First-principles data

Formula	Case	Functional	Remark	E_seg relative to a substitutional site in bulk CuAl2 (negative if bound) [eV]
W_Cu at the (211) twin boundary in θ-CuAl2	Cu substitutional site, 3.1 Å off the boundary plane, 1 solute/0.74 nm²	r²SCAN	not checked against measurements	-0.24